Computed values

At the r²SCAN+rVV10 level, P-62m NaO(10-10) on I-42d AgGaTe2(110) shows a work of separation of 0.93 J/m2, a shortest interfacial contact distance of 1.93 Å and an interfacial dipole of -2.27 eV.

At the r²SCAN+rVV10 level, the TaTe<sub>4</sub> (100)/CaSc<sub>2</sub>O<sub>4</sub> (001) interface (remark: this method failed a lab check: work of separation) shows a work of separation of 0.57 J/m2.

At the r²SCAN+rVV10 with HSE06 band edges level, a Pb (100) contact to single-layer GaSe (remark: this method failed a lab check: a barrier's change between two contacts, against spectra) shows a Φ<sub>Bn</sub> of 0.642 eV and a Φ<sub>Bp</sub> of 2.345 eV.

At the r²SCAN with HSE06 band edges level, LaSi/Si (100), with segregated Sb (remark: this method failed its lab check) shows a Φ<sub>Bn</sub> of 0.24 eV and a Φ<sub>Bp</sub> of 0.88 eV.